Computed values

| compound | space group | case | method | result |
|---|---|---|---|---|
| yttrium oxide fluoride | R-3m | K_i migration, rhombohedral, q = +1 | HSE06 hybrid DFT | barrier to migration along the (0 0 1) plane 2.52 eV |
| gallium monophosphide | F-43m | As–vacancy pair moving on the P sublattice, zinc-blende, q = -1 | r2SCAN meta-GGA | 3D migration energy barrier Em 2.56 eV; highest transition state energy for dopant hopping 2.37 eV |